DFT results

PBEsol on HSE06 geometries predicts that a substitutional manganese dopant (MnGe) in α-Ge (at the measured lattice, charge -2, spin 5/2, about Td symmetry, nucleus: Ge with 4 Ge at 2.44 to 2.45 Å, 8.0 Å from the atom with the most spin, mean of 12 alike) (remark: the isotropic part lacks core polarization) has an isotropic ⁷³Ge hyperfine constant of -1.15 MHz and an anisotropic ⁷³Ge hyperfine coupling constant b (A∥ = a + 2b) of -0.05 MHz.